crystal & space group & system & functional & DFT-PBE atomic volume [Å³ per atom] & energy of formation calculated with the PBE functional [eV/atom] \\
\hline
Fe2B3 & P63/mmc & compare: mixture & GGA-PBE & 7.87 & -0.248 \\